DFT results

At the evGW0@r2SCAN level, monoclinic Al4Te3S3 (Cm) shows a calculated band gap of 3.88 eV.